SrZn2In3 intermetallic (#12) was studied in r2SCAN meta-GGA, where its enthalpy of formation equals -0.28 eV atom⁻¹.
Y6PN2S3 (C2/m) was studied in r2SCAN meta-GGA, where its number of electrons in occupied 3p states per S atom equals 4.7 and its DOS-weighted average of E − EF over occupied S 3p states equals -4.96 eV.
Within r2SCAN meta-GGA, Yb2ZnOsO6 (ytterbium zinc osmium oxide) (#12) is found to have an avg. Bader charge (Yb) of 1.96 e, an avg. Bader charge (Zn) of 1.39 e, an avg. Bader charge (Os) of 2.23 e and an avg. Bader charge (O) of -1.26 e.
Within r2SCAN meta-GGA, Hf2GaGe (hafnium gallium germanide) (#11) is found to have a theoretical band gap of 0.00 eV.
Within r2SCAN meta-GGA, Ba2SrUO6 (Fm-3m) is found to have a maximum oxygen nuclear quadrupole resonance (NQR) frequency of 0.238 MHz.
C12H15ClFN (#4) was studied in r2SCAN+rVV10, where its theoretical band gap equals 4.29 eV.
AuAs2 (gold arsenide) (#205) was studied in r2SCAN meta-GGA, where its NN As–As separation equals 2.44 Å and its shortest Au–As bond length equals 2.62 Å.
C8H7NO2 (#4) was studied in r2SCAN+rVV10, where its mh at 4° to [100] equals 2.3 m₀, its m* of holes at 4° from the normal to (001) equals 10 m₀ and its effective mass of holes in the b direction equals 14 m₀.
Within r2SCAN+rVV10, PaHf2Se6 (C2/m) is found to have a magnetic moment on the protactinium atom of 0.68 μ_B.
cubic Na3PSe4 (#217) was studied in HSE06 hybrid DFT, where its theoretical smallest direct gap equals 2.09 eV and its theoretical Eg (with SOC) equals 2.03 eV.
Within r2SCAN meta-GGA, CaIn6Ga intermetallic (#123) is found to have an enthalpy of formation of -0.16 eV atom⁻¹.
Within r2SCAN meta-GGA, Ca3RhIn3Sn2 intermetallic (#189) is found to have an intensity reflection coefficient at 450 nm of 45 %, an intensity reflection coefficient at 550 nm of 56 %, an intensity reflection coefficient at 633 nm of 56 % and an intensity reflection coefficient at 650 nm of 56 %.
KAsClF3 (P-1) was studied in r2SCAN shifted to the HSE06 gap, where its optical absorption edge at 1 μm⁻¹ (direct transitions only) equals 5.89 eV, its theoretical absorption onset relative to the band gap equals 0.12 eV, its optical absorption edge at 10 μm⁻¹ (direct transitions only) equals 5.89 eV, its optical absorption coefficient for vertical transitions at a wavelength of 589 nm equals 0.00 per μm and its limiting efficiency of a 0.5-micrometre-thick solar cell based on the direct absorption spectrum equals 0.0 %.
Within r2SCAN+rVV10, KAg2NpBr8 (P-1) is found to have a magnetization M of 0.00 μ_B/atom.
K3AgCo2F9 (potassium silver cobalt fluoride) (#12) was studied in r2SCAN+U, where its shortest Co–F bond length equals 1.97 Å, its shortest Ag–F bond length equals 2.13 Å and its shortest K–F bond length equals 2.79 Å.
Within r2SCAN meta-GGA, ZrTa2Ir9 (P4/mmm) is found to have a number of electrons in occupied 4d states per Zr atom of 3.1, a DOS-weighted average of E − EF over occupied Zr 4d states of -3.37 eV, a number of electrons in occupied 5d states per Ta atom of 3.9, a DOS-weighted average of E − EF over occupied Ta 5d states of -3.75 eV, a number of electrons in occupied 5d states per Ir atom of 7.9 and a DOS-weighted average of E − EF over occupied Ir 5d states of -3.39 eV.
Pt2As (platinum arsenide) (#12) was studied in r2SCAN meta-GGA, where its intensity reflection coefficient at 450 nm equals 52 %, its intensity reflection coefficient at 550 nm equals 53 %, its intensity reflection coefficient at 633 nm equals 59 % and its intensity reflection coefficient at 650 nm equals 60 %.
W2Rh3Ir3 intermetallic (#187) was studied in r2SCAN meta-GGA, where its enthalpy of formation equals -0.34 eV atom⁻¹.
Within r2SCAN meta-GGA, Ti4NiIr3 intermetallic (#139) is found to have an elastic constant C11 of 291 GPa, an elastic constant C12 of 155 GPa, an elastic constant C13 of 201 GPa, an elastic constant C33 of 239 GPa, an elastic constant C44 of 87.2 GPa and an elastic constant C66 of 64.6 GPa.
Within r2SCAN+rVV10, K3Tm3US8 (R-3m) (remark: 4f levels left out) is found to have a ΔE_hull of 16 meV per atom, a volumetric mass density of 4.67 g/cm^3 and a μ_net without 4f moments of 0.00 μB per formula unit.
Hf6RhBi2 intermetallic (#189) was studied in r2SCAN meta-GGA, where its shear modulus μ equals 63.3 GPa, its E-modulus equals 162 GPa, its Poisson ratio equals 0.28, its volumetric mass density equals 13.5 g/cm^3, its modulus of hydrostatic compression equals 124 GPa and its universal anisotropy index A^U equals 0.20.
C12H11NO6 (#2) was studied in r2SCAN+rVV10, where its effective mass of conduction electrons along a direction inclined 8° to the reciprocal lattice vector a* equals 5.0 m₀, its me* (9° from [011]) equals 22 m₀ and its me* (23° from [01−1]) equals 24 m₀.
La6Pt4Bi intermetallic (#63) was studied in r2SCAN meta-GGA, where its number of electrons in occupied 5d states per La atom equals 2.0, its DOS-weighted average of E − EF over occupied La 5d states equals -2.59 eV, its number of electrons in occupied 4f states per La atom equals 0.2, its DOS-weighted average of E − EF over occupied La 4f states equals -2.48 eV, its number of electrons in occupied 5d states per Pt atom equals 8.9 and its DOS-weighted average of E − EF over occupied Pt 5d states equals -3.70 eV.
TlCuF2 (thallium copper fluoride) (#11) was studied in r2SCAN+rVV10, where its volume per atom equals 17.7 A^3/atom.